DFT results

A C atom (in a molecule with no bond to the surface; bonded to 2 H and 2 C; one of 4 alike) of intact adsorbed HexSH on Si(100)-(2×1), with one OH and one H on each dimer, and every OH on the same side of the row (coverage 0.85 per nm²) was studied in PBEsol ΔSCF on r²SCAN+rVV10 geometries (remark: its lab check passed, but had no case like this; the surface is metastable, as it has a lower form), where its core-level C 1s binding energy (from the vacuum level of the adsorbate-free surface, calibrated to one measured line) equals 289.20 eV.

Within r²SCAN on r²SCAN+rVV10 geometries, an O atom (bonded to H and C, and to Si of the surface; donating an H bond to N) of intact adsorbed MeOH on amorphous Si3N4 with 4.3 F and 4.3 NH per nm² (coverage 0.86 per nm²) (remark: one small patch, and a learned potential made the glass; the surface is metastable, as it has a lower form) is found to have a Bader charge of O (ground state) of -1.30 e, a Bader charge of O (with the core hole, counting its charge) of -0.80 e and an adsorbate's gain of Bader electrons with the core hole (which overstates the charge transfer) of 0.20.

Within r2SCAN meta-GGA, Ge on Al's site next to Ge on Al's site in α-Al2O3 (space group R-3c) (in its lowest form at each charge) (remark: the pair may not be bound; its two charges lie on unlike sites or axes; not checked against measurements) is found to have a transition level above valence band (0/-2) of 5.26 eV, a pressure coefficient of the transition level's height above the valence band (0/-2) of 37 meV/GPa and a pressure coefficient of the transition level's depth below the conduction band (0/-2) of 13 meV/GPa.

Within HSE06 hybrid DFT, Se on O's site in wurtzite BeO (space group P63mc) is found to have a distance from the Se atom to its nearest neighbour, O (charge +6) of 1.73 Å, a displacement of the Se atom from the lattice site (charge +6) of 1.27 Å, a distance from the Se atom to its nearest neighbour, O (charge +4) of 1.83 Å, a displacement of the Se atom from the lattice site (charge +4) of 0.60 Å, a distance from the Se atom to its nearest neighbour, O (charge +2) of 1.91 Å and a displacement of the Se atom from the lattice site (charge +2) of 0.27 Å.

Within rev-vdW-DF2 on r²SCAN+rVV10 geometries, the reaction Si-O + NH3 → Si-NH2 + H-O of one molecule with one Si-O bond in glassy Hf<sub>2</sub>Si<sub>2</sub>O<sub>5</sub>N<sub>2</sub> (one low-TS site: 1.59 Å Si–O bond, target Si with 3 O and 1 N nearest neighbours, departing O with 1 Si and 1 Hf nearest neighbours at an angle of 132° to the bond) (remark: barely checked against measurements; a learned potential made the glass; other bonds change too; probably about 0.2 eV too low, to judge by coupled cluster on molecules; the search is unsure in glasses with a metal; the highest of 3 saddles; includes the molecule's move from another atom, where it may react more easily) is found to have an activation barrier (from the molecule's lowest state beside the bond) of 1.77 eV.

the reaction CuCl* + H* → Cu* + HCl* on Al/Cu-terminated η2-CuAl(001) (axes b < c < a) was studied in harmonic transition-state theory on RPBE//rev-vdW-DF2 (remark: only an estimate, as no saddle converged), where its log10 of the forward rate constant in s⁻¹ (200 °C, per site at unit coverages) equals -5.5, its log10 of the forward rate constant in s⁻¹ (300 °C, per site at unit coverages) equals -2.1, its log10 of the forward rate constant in s⁻¹ (400 °C, per site at unit coverages) equals 0.4 and its log10 of the backward rate constant in s⁻¹ (300 °C, per site at unit coverages) equals 13.1.

Within r²SCAN ΔSCF on r²SCAN+rVV10 geometries, a surface Hf atom (bonded to 6 O, and to F of the adsorbate; 3.3 Å below the adsorbate-free surface's top heavy atom) beside intact adsorbed CH3F on OH-terminated amorphous HfO<sub>2</sub> (6.7 OH nm⁻²) (surface coverage 0.84 nm⁻²) (remark: its lab check passed, but had no case like this; one small patch, and a learned potential made the glass; less sure for a transition metal in a compound) is found to have a core-level Hf 4f7/2 binding-energy shift (relative to the substrate's own line) of 0.32 eV, an initial-state part of the Hf 4f7/2 shift (relative to the substrate's own line) of 0.21 eV and a final-state (screening) part of the Hf 4f7/2 shift (relative to the substrate's own line) of 0.11 eV.

The point defect Mo<sub>Ti</sub> in tetragonal SrTiO<sub>3</sub> (space group I4/mcm) (total spin moment of 0 μB in the +2 charge state and 1 μB in the +1 charge state) was studied in DD-r²SCAN (remark: depends on the cell's size; may include a distortion of the host itself), where its transition level above valence band (+2/+1) equals 2.67 eV and its transition level below conduction band (+2/+1) equals 1.08 eV.

o-ZrO<sub>2</sub> (Pca2_1) anion-codoped with N (1.56% of the anion sites) and Cl (1.56% of the anion sites) (Zr<sub>32</sub>O<sub>62</sub>NCl supercell, cell shape and volume relaxed to zero stress) was studied in DFT-LDA (remark: not checked against measurements), where its mean optical permittivity equals 5.60.

the Co adatom on pseudomorphic 2 ML Ni/Cu(111) was studied in RPBE (remark: the same calculation in r2SCAN+rVV10 missed its lab check on metal adatoms; the added element's arrangement is assumed), where its adsorption energy from the free atom (negative if bound) equals -3.204 eV.

As on B's site next to interstitial H in cubic BAs (space group F-43m) (charge +1, C3v symmetry, local vibrational mode: the highest of 2, mainly a stretch of As-H) was studied in RPBE at r²SCAN's lattice (remark: the cell may be too small), where its harmonic wavenumber (64-site cell, one k-point) equals 1940 cm-1.

AlP (space group F-43m) (under (111)[-1-12] shear, all other stress components relaxed) was studied in r2SCAN meta-GGA (remark: not checked against measurements; approximate; only a few wavevectors were tested), where its true stress at the first instability (an elastic one) equals 14.3 GPa and its engineering shear strain at the first instability equals 27.8 %.

Within r2SCAN meta-GGA, the point defect F<sub>i</sub> in cubic CaF<sub>2</sub> (total spin moment of 1 μB in the 0 charge state and 0 μB in the -1 charge state) (remark: such barriers missed their lab check, and real ones can be far lower) is found to have a classical capture barrier from the configuration-coordinate curves (electron capture at charge 0) of 1.65 eV.

the gas-phase abstraction Co(Me-amd)2 + CH3 → Co(CH3NC(CH3)NCH2)(Me-amd) + CH4 (Me-amd: N,N'-dimethylacetamidinate) was studied in transition-state theory with Eckart tunneling on ωB97M-V//ωB97X-D3(BJ) (remark: not checked against measurements), where its log10 of the reaction probability per collision (100 °C, high-pressure limit) equals -12.4, its log10 of the reaction probability per collision (200 °C, high-pressure limit) equals -10.9, its log10 of the reaction probability per collision (300 °C, high-pressure limit) equals -9.9 and its log10 of the reaction probability per collision (400 °C, high-pressure limit) equals -9.1.

the reaction Ni(tmeda)Cl2(g) + 4/7 N2O(g) → Ni(s) + 6/7 tmeda(g) + 2/7 HCN(g) + 4/7 CO(g) + 4/7 N2(g) + 2 HCl(g) (tmeda: tetramethylethylenediamine) was studied in ωB97M(2) with measured sublimation enthalpies (remark: the same calculation in ωB97M-V missed its lab check), where its reaction enthalpy at 298 K equals 0.76 eV.

Within optB88-vdW//rev-vdW-DF2, N<sub>2</sub>H<sub>4</sub>* → NH<sub>2</sub>NH* + H* on Ir(111) at an hfac precoverage of 1.9 nm⁻² (1.61 nm² cell, hfac: hexafluoroacetylacetonate) (remark: the same calculation in rev-vdW-DF2 missed its lab check on clean surfaces' barriers; the barrier may be too high, as the path starts above the reactants' lowest state; any barrier to entering the layer is left out) is found to have an energy of the transition state relative to the gas-phase reactant of -1.15 eV.

Within rev-vdW-DF2, the reaction SiBrCl* → SiBr* + Cl* on Sc/Si-terminated ScSi(010) (axes c < a < b) (remark: this method missed its lab check; the barrier may be far too high, as the path may not begin at the reactant's lowest pose; the saddle is mainly another motion than the bond's breaking) is found to have an activation barrier from the adsorbed reactant of 0.63 eV.

HCl-adsorbed Ge(100) (θ = 6.3 HCl/nm², clean starting surface: p(2×2), buckled dimers) (cell area 1.28 nm²) was studied in HSE06//r²SCAN+rVV10 (remark: a rebuilt layer, which a real surface needn't reach; r2SCAN+rVV10 missed its lab check on level shifts), where its highest occupied level of the slab's upper half (relative to vacuum) equals -6.35 eV and its lowest unoccupied level of the slab's upper half (relative to vacuum) equals -4.42 eV.

Within HISS, an In vacancy close to the interface between HfO<sub>2</sub> and the In-terminated InAs(001) surface (0.2 Å into the InAs from interface 2, the lower cation-terminated (001) face of InAs against HfO2, at a site bonded to 2 As + 3 O, Fermi level at the VBM of InAs, against tetragonal In) (remark: one site in one model; includes a wider rearrangement of the stack; the carrier is trapped on other atoms nearby; the defect moves or rebonds away from this site; not converged with the cell's size; a hybrid's energy for a metal is a doubtful reference; not checked against measurements) is found to have a formation energy (charge 0) of 3.27 eV.

The etch step (*NH)(*O)SiF2 + HF(g) + H2O(g) → (*NH)SiF3 + *OH + H2O(g) (HF breaking the Si-O back bond, with H2O as the proton's relay; once the site has reacted with 1 HF) on non-crystalline Si<sub>2</sub>N<sub>2</sub>O with functional groups at areal densities of 1.7 nm⁻² (NH<sub>2</sub>), 3.4 nm⁻² (OH) and 3.4 nm⁻² (NH) (the Si atom with initial neighbours F 1.58 Å, F 1.60 Å, O 1.62 Å, N 1.68 Å, cleaving its 1.62 Å bond, 1.18 nm² slab cell) was studied in r²SCAN+rVV10 (remark: not checked against measurements; a better way to the gas may need less; its edge-sharing tetrahedra may be unusually reactive; one patch of a glass that a learned potential made; one site of one small amorphous model; the surface is metastable, as it has a lower form), where its desorption energy of the gaseous product equals 0.60 eV.

rutile TiO2 with 4 interstitial H and 1 Ti vacancy in 16 formula units (most stable configuration found, fully relaxed cell, P1 symmetry, parent rutile axes a ≤ b, monodomain response at 0 K and fixed strain) was studied in DFT (PBEsol) (remark: the same calculation in r2SCAN+rVV10 missed its lab check; the rutile cell can't hold a distortion that may lower it; the cell is polar, so this may be a frozen ferroelectric's response; undoped rutile TiO2 comes out much too soft), where its permittivity between fields of ±1 MV/cm (along c) equals 257, its polarization induced by 1 MV/cm (along c, in the stiffer sense) equals 20.08 μC/cm², its energy density stored at 1 MV/cm (along c, in the stiffer sense) equals 7.73 J/cm³, its polarization induced by 1 MV/cm (along c, in the softer sense) equals 25.33 μC/cm² and its energy density stored at 1 MV/cm (along c, in the softer sense) equals 9.72 J/cm³.

Within ωB97X-D3(BJ), the reactant complex of the gas-phase oxidative addition RhCl(CO)2 + H2S → RhH(SH)Cl(CO)2 (singlet) is found to have an entropy at 298 K and 1 bar relative to the separated reactants of -143.3 J/(mol K) and a total Hirshfeld charge on the first reactant's atoms of -0.23 e.

Within ωB97X-D3(BJ), the transition state of the gas-phase silylation VCl4 + SiH2Cl2 → V(SiHCl2)Cl3 + HCl (doublet path) (remark: spin-contaminated) is found to have a H-Cl distance (forming bond) of 1.43 Å and a H-Cl Mayer bond order (forming bond) of 0.56.

interstitial O near the HfO<sub>2</sub>/Ge(001) interface (1.1 Å into the Ge from interface 1, the upper (001) face of Ge against HfO2, bonded to 2 Ge at charge +2, bonded to 1 Ge + 1 Hf at charge -2) was studied in HSE06 hybrid DFT (remark: one site in one model), where its net spin moment (charge state 0) equals 0.00 μB, its length of the O atom's shortest bond, to Ge (charge state 0) equals 1.758 Å and its intrinsic atomic orbital (IAO) charge of the O atom (charge state 0) equals -0.83 e.